## Sb diffusion along the (11-22)[1-100] symmetric tilt grain boundary in hcp Ru
RPBE results
remark: the same calculation in r2SCAN missed its lab check
energy barrier for migration along [1-100] of the pair formed by Sb on a Ru site and a Ru vacancy: 2.03 eV
energy barrier for migration along [11-2-3] of the pair formed by Sb on a Ru site and a Ru vacancy: 1.69 eV